DFT results

HSE06 predicts that FeCo5Ga4 in P4/mmm (remark: doubtful: it includes the strain energy of another functional's geometry) has a formation energy from the elements of -0.20 eV per atom.

r2SCAN predicts that a substitutional vanadium impurity at the Nb site in K₂TaNbO₆ in I4mm (substituted fraction x = 1/4) has an a-axis lattice constant of 5.642 Å, a cell parameter along the c axis of 8.002 Å, an average bond length at the dopant site (6 nearest neighbors) of 1.946 Å and a ΔV/V (per-atom volumes) of -0.910 %.

PET-OMat-S (machine-learned potential) predicts that Zr5Ti3Au2Ag2 in Imm2 has an aggregate shear-wave velocity VS of 2.154 km s⁻¹ and a Debye temperature ΘD from the average sound velocity of 265.5 K.

r2SCAN gives the MgZnSe₂ (110) surface in I-42d (6.2 Å slab) a calculated band-gap energy of 2.89 eV.

PBEsol+SOC predicts that Heusler DyAg₂In has a net magnetic moment μ of 1.17 Bohr magnetons per atom.

TASK gives the CN (010) surface in Pnnm (13.2 Å slab) (remark: doubtful) an E_vac − EF of 4.06 eV.

vdW-DF3-opt1 gives a (100) film of YIn6 (about 10 Å thick) (remark: doubtful) a DOS near EF (about ±0.2 eV) of 0.544 states/eV per atom.

HSE06 predicts that the B27 TiSi (110) surface (4.7 Å slab) has an E_vac − EF of 4.46 eV.